Calculated properties

MnCo2Ni2 (space group C2/m, monoclinic) by MEAM (force field) => average volume per atom 11.2 A^3/atom